monoclinic Sb4SSeTe4 (Pm, No. 6) by PET-OMAD-S+D3(BJ) (machine-learned potential) -> softest optical mode frequency at q = 0 (negative if unstable) 53.77 cm-1
tetragonal ScRuCo2C (P4/mmm, No. 123), +1% (001) biaxial strain by r²SCAN -> softest optical mode frequency at q = 0 (negative if unstable) 157.0 cm-1